{"formula": "InNiPtHf", "case": "(110) thin film, around 9 angstroms thick, outermost indium swapped out for tin", "xc": "r²SCAN", "density of states within about 0.2 eV of the Fermi level [states/eV per atom]": 0.621}
{"formula": "VHf3N", "sg": "Cmcm", "xc": "r²SCAN", "volume [Å³/atom]": 16.5}
{"formula": "SnPb2S3", "sg": "Imm2", "xc": "GGA-PBEsol", "formation energy [eV/atom]": -0.53}
{"formula": "BaMgAgAl", "sg": "R3m", "xc": "GGA-PBEsol", "density of states within about 0.4 eV of the Fermi level [states/eV per atom]": 0.666}
{"formula": "Pd12WV2", "sg": "I4/m", "xc": "r²SCAN", "volume [Å³/atom]": 14.6}
{"formula": "In5N2PAs2", "sg": "Imm2", "case": "Vac_In^0 (next to 2 As and 2 P), vs. pure elements, 30 atoms/cell", "xc": "DFT-LDA", "remark": "doubtful: it includes the strain energy of another functional's geometry", "formation energy [eV]": 3.22}
{"formula": "Ga2PtIrLa", "sg": "Cmme", "case": "Sn_Ga (5-fold site), 1-in-12 replacement", "xc": "HSE", "density of states within about 0.4 eV of the Fermi level [states/eV per atom]": 0.429}
{"formula": "wolframite-type indium orthoniobate", "case": "Cd_Nb, 1-in-4 replacement", "xc": "PET-OMat-S (machine-learned potential)", "substitution energy [eV]": 10.77}